DFT results

crystal, symmetry, system, functional, result
SrCa5O6, C2/m, -1% biaxial strain in the (001) plane, rigid-ion Morse (force field), total energy per atom referenced to zero strain 1.511 meV atom⁻¹; avg. in-plane stress (+ = tension) -1.730 GPa
rhombohedral MgCN2, #166, +0.5% [0001] uniaxial strain, CHGNet 0.3.0 (machine-learned potential), "total energy per atom referenced to zero strain 0.206 meV atom⁻¹; σ (uniaxial, tension positive) 1.244 GPa"